Q: What does optB86b-vdW give for TiTa<sub>2</sub>V<sub>3</sub>C<sub>3</sub> (titanium tantalum vanadium carbide) (space group P3m1)?
A: The density of states within about 0.4 eV of the Fermi level is 0.661 states/eV per atom.

Q: What does HSE06 give for a neutral missing Sn atom (site 3 of 3) in Au-Cu-Sn compound AuCu<sub>6</sub>Sn<sub>5</sub> (space group P-6m2) (supercell size: 36 atoms)?
A: The density of states within about 0.4 eV of the Fermi level is 0.303 states/eV per atom.

Q: What does r2SCAN+rVV10 give for neutral antisite Te on the Mo sublattice (site 2 of 3) in TaMo<sub>3</sub>Se<sub>7</sub>Te (space group P3m1) (supercell size: 36 atoms)?
A: The density of states within about 0.4 eV of the Fermi level is 0.299 states/eV per atom.

Task: estimate the PBEsol result for Pd substituting for Au in PtAuGa2 (space group P-3m1) (1 in 9).
Answer: density of states within about 0.4 eV of the Fermi level 0.346 states/eV per atom